First-principles data

At the PBE level, a S dopant on a Se site (S_Se) (3-fold site) in Ir3Te4Se4 in P-1 (1 in 12) shows an electronic DOS in a window of about ±0.4 eV centered on the Fermi energy of 0.345 states/eV per atom.
At the PBE level, the (001) face of orthorhombic CrB (4.4 Å film) (remark: doubtful) shows a work function φ of 4.6 eV. In the lab, CrB (Cmcm) shows a work function of 3.02 eV (extrapolated to 0 K from linear high-temperature dependence).
According to PBEsol, an In dopant on a Sn site (In_Sn) (site 2 of 2) in SnSi2Ge3 in P1 (1 in 4) has an a-axis length of 3.996 Å, a b of 7.091 Å, a lattice parameter c of 10.76 Å, an average of the 4 shortest interatomic distances from the doping site of 2.558 Å and a relative variation of the volume per atom of -0.455 %.
At the PET-OMat-S (machine-learned potential) level, Ta2VC3 in I4/mmm shows a ΔH_f of -0.6 eV atom⁻¹.
According to HSE06, a Cd dopant on a Sc site (Cd_Sc) (site 1 of 2) in Sc2InAlN4 in I-4m2 (1 in 8) (remark: doubtful) has a theoretical widest band gap in the vicinity of the Fermi level of 2.443 eV and a net spin magnetisation per cell of 1 μ_B.
At the PBE level, GaAlNAs in R3m shows an a-axis length of 3.626 Å and a lattice parameter c of 18.07 Å.
According to PBEsol, Te substituting for Sb (site 1 of 4) in Ga5AsSb4 in R3m (25% Te) has an a-axis length of 4.328 Å, a lattice parameter c of 52.34 Å, an average of the 4 shortest interatomic distances from the doping site of 2.717 Å and a relative variation of the volume per atom of 3.470 %.
According to EAM (force field), the (111) face of Co3Au in Pm-3m (8.4 Å film) has a surface energy per unit area of 1.6 J m-2.